Crystal  Symmetry  Method  Calculated onset energy in excess of the band gap E_g [eV]  Optical absorption edge at 10 μm⁻¹ (direct transitions only) [eV]  α_direct at λ = 589 nm [per μm]  η_max of an ideal 0.5 μm thick solar cell (direct transitions only) [%]
thallium plutonium tin bromide (TlPuSn2Br8)  P2/m, monoclinic  r2SCAN+rVV10 shifted to the HSE06 gap  0.80  4.44  0.00  2.9